DFT results

Calculations on Tl3ScSi2Te6 (P-31c) with r²SCAN+rVV10 yield a crystallographic density D_x of 6.06 g/cm^3, an energy relative to competing phases of 11 meV atom⁻¹ and an atomisation energy per atom of 3.50 eV atom⁻¹.